Simulation summary

C dangling bond on a top-layer C_Si antisite back-bonded to three C atoms near the polar-face SiO2/4H-SiC interface (model 4), 0.9 Å into the 4H-SiC from interface 1, the Si face, (0001), of 4H-SiC against SiO2, total charge 0, reaction: C-H + HF → C-F + H2; r2SCAN (remark: one path at one site in one model; an end point may not be fully relaxed; not checked against measurements); ΔE_IS relative to a lone neutral passivated DB and HF gas: 0.07 eV; final-state energy relative to the isolated neutral passivated site and gas-phase HF: 1.05 eV; total-energy change from separated reactants to separated products: 0.86 eV
a-InGaZnO (In:Ga:Zn = 2:1:3), O atom (bonded to 2 In, 1 Ga and 1 Zn; to 2 In and 1 Ga without the defect; 3.03 Å from the defect) at an O vacancy (charge +2; the missing O was bonded to 2 In, 1 Ga and 1 Zn; nearest metals In at 2.2 Å, Ga at 2.3 Å, In at 2.3 Å, Zn at 2.9 Å and Zn at 3.4 Å); r2SCAN (remark: such values missed their lab check; a learned potential made the glass; includes a lasting rearrangement of the glass; the sign means little, as η is near 1); ¹⁷O C_Q: -4.36 MHz; quadrupolar asymmetry: 0.94
cyclo[CH2CH2CH2CH2CH2CH2CHCH]* + * → cyclo[CH2CH2CH2CHCH2CH2CHCH]* + H* on IrAl(110) (Al/Ir-terminated); rev-vdW-DF2 (remark: this method missed its lab check); activation barrier relative to the adsorbed reactant: 1.23 eV; E_TS relative to the gas-phase reactant: -0.37 eV
the gas-phase ion-pair formation e⁻ + Ga(O)Me → GaO⁻ + CH3⁺ + e⁻; PBE0-D3(BJ)//ωB97X-D3(BJ) (remark: not checked against measurements); thermochemical threshold E_th(0 K): 10.43 eV
beta-gallium oxide, vacancy–magnesium complex (V_{O}–Mg_{Ga}), charge +1, on the O site with 4 Ga at 1.87 to 2.08 Å and the Ga site with 6 O at 1.94 to 2.08 Å, atom: Mg with 5 O at 1.91 to 2.11 Å, part of the defect; PBEsol ΔSCF on r2SCAN geometries (remark: such values missed their lab check, which had only other elements; the frozen core may make Mg's shifts 10 to 20% too large); Mg 2p core-level binding energy shift relative to substitutional Mg on the Ga site in charge state -1: 1.03 eV
zinc blende boron nitride, vacancy–carbon complex (V_{B}–C_{N}), in its lowest form at each charge; DD-r2SCAN (remark: not checked against measurements); defect relaxation volume in charge state -2 at E_F = E_VBM: 3.3 Å^3; relaxation volume (charge state -2, electron reservoir at the CBM): 2.1 Å^3; biaxial strain coefficient of the formation energy ((001) plane, tensile strain positive) in charge state -2, Fermi energy at the valence-band maximum: -134 meV/%; strain derivative of the defect formation energy for uniaxial stress along [110] (tensile strain positive), charge state -2, E_F at the VBM, minimum over defect orientations: -136 meV/%; max ∂E_form/∂ε for [110] uniaxial stress, tension positive, maximum taken over orientations, charge state q = -2, ε_F = VBM: 0 meV/%
clean Cu(111) versus β-Si3N4(0001) with surface densities of 6.0 nm⁻² OH and 6.0 nm⁻² NH, initial uptake of HfCl4 with no inhibitor, precursor at 10 Pa; transition-state theory on optB88-vdW//r2SCAN+rVV10 (no better than guessing on published processes) (remark: r2SCAN+rVV10 missed its lab check on sticking probabilities; first steps on ideal surfaces, not a film's selectivity; the limits are for a further step that takes 1 s or no time; the slab has a lower form; this approach missed its lab check on selectivity; uptake on hydroxylated Si3N4 may be too low); lower bound of log10 of the Cu(111)-to-hydroxylated-Si3N4 uptake-rate ratio at 150 °C: -8.1; lower bound of log10 of the Cu(111)-to-hydroxylated-Si3N4 uptake-rate ratio at 250 °C: -9.6; lower bound of log10 of the Cu(111)-to-hydroxylated-Si3N4 uptake-rate ratio at 350 °C: -4.6; upper bound of log10 of the Cu(111)-to-hydroxylated-Si3N4 uptake-rate ratio at 150 °C: 6.5; upper bound of log10 of the Cu(111)-to-hydroxylated-Si3N4 uptake-rate ratio at 250 °C: 6.2; upper bound of log10 of the Cu(111)-to-hydroxylated-Si3N4 uptake-rate ratio at 350 °C: 6.0
a-SiO2 (4.1 OH/nm²), reaction [CHO2]* + HfCl4 → Cl* + [CHO2]HfCl3 at a full inhibitor layer of HCOOH (bound by HCOOH + OH* → CHO2* + H2O; 4.1 per nm²), less one molecule per cell,, 1.45 nm² cell, gas at 10 Pa; transition-state theory on ωB97M-V//r2SCAN+rVV10 (remark: not checked against measurements; an unconfirmed saddle; one patch of a glass that a learned potential made; the slab has a lower form; with estimated vibrations); lg(r_net / s⁻¹) per site, competing pathways excluded, T = 150 °C: 2.1; lg(r_net / s⁻¹) per site, competing pathways excluded, T = 250 °C: 3.3; lg(r_net / s⁻¹) per site, competing pathways excluded, T = 350 °C: 2.9